Computed values

At the HSE06 on r²SCAN geometries level, an In atom (with a share of the trapped electrons; neighbours O at 2.14, 2.20, 2.20, 2.28 and 2.30 Å; nearest metal In at 3.14 Å; 2.22 Å from the defect) at an O vacancy (charge 0; the missing O was bonded to 4 In; nearest metals In at 2.0 Å, In at 2.2 Å, In at 2.5 Å, In at 2.5 Å and In at 3.4 Å) in In2O3 (amorphous) (remark: such values missed their lab check, which had only other elements; a learned potential made the glass; it may ionize in a larger cell; the sign means little, as η is near 1) shows a quadrupole coupling C_Q of ¹¹⁵In of 149 MHz and a field-gradient asymmetry η of 0.96.

At the DFT (r2SCAN) level, an In atom (bonded to 5 O; 2.69 Å from the defect) at interstitial H (charge -1; as a hydroxyl; nearest metals In at 2.4 Å, In at 2.7 Å, In at 2.7 Å, In at 3.3 Å and In at 3.4 Å) in amorphous In-Zn-O with In:Zn = 2:1 (remark: such values missed their lab check, which had only other elements; a learned potential made the glass; it may ionize in a larger cell; metals trap two of the electrons, and in HSE06 such forms are almost never as stable as charge +1) shows a quadrupole coupling C_Q of ¹¹⁵In of 167 MHz and a field-gradient asymmetry η of 0.52.

At the HSE06 on r²SCAN geometries level, an In atom (bonded to 6 O at 2.13 to 2.46 Å) in amorphous In-Ga-O with In:Ga = 2:1 (defect-free, melt-quenched sample 7) (remark: such values missed their lab check, which had only other elements; a learned potential made the glass) shows a quadrupole coupling C_Q of ¹¹⁵In of 184 MHz.

According to LAK on r²SCAN geometries, an In atom (bonded to 5 O and 1 H; to 6 O without the defect; 1.86 Å from the defect) at interstitial H (charge -1; as H on metal; nearest metals Zn at 1.6 Å, In at 1.9 Å, In at 2.8 Å, Ga at 3.1 Å and In at 3.4 Å) in amorphous 3:2:1 indium-gallium-zinc oxide (remark: such values missed their lab check, which had only other elements; a learned potential made the glass; usually not the lowest form at this charge; includes a lasting rearrangement of the glass) has a quadrupole coupling C_Q of ¹¹⁵In of 239 MHz.

At the LAK on r²SCAN geometries level, an In atom (with a share of the trapped electrons; neighbours O at 2.11, 2.14, 2.26 and 2.46 Å; nearest metal In at 2.83 Å; 1.69 Å from the defect) at an O vacancy with one H 4.6 Å away (charge -1; as H on metal; the missing O was bonded to 3 In and 1 Zn; the metals nearest to the vacant site are In at 1.7 Å, In at 2.3 Å, In at 2.5 Å, In at 2.5 Å and Zn at 3.5 Å) in amorphous In-Zn-O with In:Zn = 1:1 (remark: such values missed their lab check, which had only other elements; a learned potential made the glass; it may ionize in a larger cell; metals trap two of the electrons, and in HSE06 such forms are almost never as stable as charge +1) shows a quadrupole coupling C_Q of ¹¹⁵In of -168 MHz and a field-gradient asymmetry η of 0.67.

According to DFT (r2SCAN), an In atom (bonded to 6 O; 3.62 Å from the defect) at an O vacancy (charge +2; the missing O was bonded to 3 In; nearest metals In at 2.3 Å, In at 2.4 Å, In at 2.8 Å, In at 3.6 Å and In at 3.6 Å) in amorphous 4:1:1 indium-gallium-zinc oxide (remark: such values missed their lab check, which had only other elements; a learned potential made the glass; includes a lasting rearrangement of the glass) has a quadrupole coupling C_Q of ¹¹⁵In of 266 MHz and a field-gradient asymmetry η of 0.77.

At the HSE06 on r²SCAN geometries level, an In atom (neighbours O at 2.03, 2.07, 2.19, 2.22 and 2.27 Å; nearest metal Ga at 3.05 Å; 2.29 Å from the defect) at an O vacancy (charge +2; the missing O was bonded to 2 In, 1 Ga and 1 Zn; nearest metals Zn at 2.2 Å, In at 2.3 Å, In at 2.3 Å, Ga at 2.9 Å and Ga at 3.2 Å) in amorphous 1:3:2 indium-gallium-zinc oxide (remark: such values missed their lab check, which had only other elements; a learned potential made the glass) shows a quadrupole coupling C_Q of ¹¹⁵In of -127 MHz and a field-gradient asymmetry η of 0.48.

At the LAK on r²SCAN geometries level, an In atom (bonded to 5 O; 3.99 Å from the defect) at an O vacancy (charge 0; the missing O was bonded to 2 In and 2 Zn; nearest metals In at 1.7 Å, Zn at 1.7 Å, In at 2.4 Å, Zn at 2.7 Å and Zn at 3.1 Å) in amorphous 5:1:6 indium-gallium-zinc oxide (remark: such values missed their lab check, which had only other elements; a learned potential made the glass) shows a quadrupole coupling C_Q of ¹¹⁵In of 114 MHz.